DFT results

Ge2ZrTiO6 (space group P4mm) was studied in LDA, where its E_form equals -2.54 eV/atom.
Within r2SCAN+rVV10, CdMgTe2 (space group I-42d) (remark: doubtful: it includes the strain energy of another functional's geometry) is found to have an E_form of -0.77 eV/atom.
Within PBE+D3(BJ), Cd6S5Se (space group P-4m2) is found to have an E_form of -0.71 eV/atom.
TaNbSi4 (space group F222) was studied in PBE, where its E_form equals -0.47 eV/atom.
Within r²SCAN, MoWO5 (space group Amm2) is found to have an E_form of -2.14 eV/atom.
Within PBE, AsSbSeTe2 (space group Imm2) is found to have an E_form of 0.05 eV/atom.
ScAuCl4 (space group C2/m) was studied in PBE+D3(BJ), where its E_form equals -1.43 eV/atom.
Within PBEsol, InAl2P2As (space group P3m1) is found to have an E_form of -0.40 eV/atom.
Within PET-OMat-S (machine-learned potential), Al4SbAs3 (space group P-43m) is found to have an E_form of -0.37 eV/atom.
NbZrSr2O6 (space group C2/m) was studied in PBE, where its E_form equals -3.05 eV/atom.
NiPt8Fe7 (space group Cmmm) was studied in MACE-MPA-0 (machine-learned potential), where its E_form equals -0.22 eV/atom.
BaSrTi2O6 (space group Fm-3m) was studied in PBE (remark: doubtful: it includes the strain energy of another functional's geometry), where its E_form equals -3.10 eV/atom.
Measurements on GeS (Pnma) find a formation enthalpy of -69 kJ/mol (298 K). orthorhombic GeS (space group Pnma) was studied in MACE-MPA-0 (machine-learned potential) (remark: doubtful: it includes the strain energy of another functional's geometry), where its E_form equals -0.26 eV/atom.
Within SevenNet-0 (machine-learned potential), CuAu2Co (space group C2/m) is found to have an E_form of 0.21 eV/atom.
Os2ThGe2 (space group I4/mmm) was studied in SevenNet-0 (machine-learned potential), where its E_form equals -0.47 eV/atom.
Within PET-OMat-S (machine-learned potential), Ta3NbSi4 (space group Pmmm) is found to have an E_form of -0.24 eV/atom.
Sr2SnZrO6 (space group Amm2) was studied in PBE, where its E_form equals -2.74 eV/atom.
Pd2GeSi (space group P21/m) was studied in r²SCAN (remark: doubtful: it includes the strain energy of another functional's geometry), where its E_form equals -0.47 eV/atom.
As measured, FeSe (P4/nmm) has a formation enthalpy of -75.3 kJ/mol (298 K). iron selenide (space group P4/nmm) was studied in optB88-vdW (remark: not the ground state; doubtful: it includes the strain energy of another functional's geometry), where its E_form equals -0.10 eV/atom.
Ga2Na2Se3Te (space group P3m1) was studied in rev-vdW-DF2, where its E_form equals -0.20 eV/atom.
Experimentally, Ga2O3 (C2/m) has a formation enthalpy of -1080 kJ/mol (298 K). β-gallium oxide (space group C2/m) was studied in PBEsol+D3(BJ) (remark: doubtful: it includes the strain energy of another functional's geometry), where its E_form equals -2.00 eV/atom.
BiTiSc2O6 (space group R3) was studied in PBEsol, where its E_form equals -2.83 eV/atom.
AgLiB2C2 (space group P-3m1) was studied in PBEsol, where its E_form equals 0.02 eV/atom.
Nb5TaAs3P3 (space group Cm) was studied in PET-OMat-S (machine-learned potential), where its E_form equals -0.81 eV/atom.
Pt2SnSi (space group Pmc21) was studied in PBE, where its E_form equals -0.47 eV/atom.
MoHf3N4 (space group Cmmm) was studied in PET-OMat-S (machine-learned potential), where its E_form equals -1.44 eV/atom.
Within PBE, Ni4TaTi (space group F-43m) is found to have an E_form of -0.30 eV/atom.
Within WC, BeMnN2 (space group P63/mmc) (remark: doubtful: it includes the strain energy of another functional's geometry) is found to have an E_form of -0.39 eV/atom.
Pb3GeSn2 (space group Imm2) was studied in r²SCAN, where its E_form equals 0.15 eV/atom.
In the lab, SrHfO3 (Pnma) shows a formation enthalpy of -426.26 kcal/mol (298 K). Within r²SCAN, SrHfO3 (space group Cmcm) is found to have an E_form of -3.75 eV/atom.
hP12-tungsten diboride (space group P63/mmc) was studied in PBE, where its E_form equals -0.34 eV/atom.
Within PBE, Mn4CaRbSb4 (space group P4/mmm) is found to have an E_form of -0.21 eV/atom.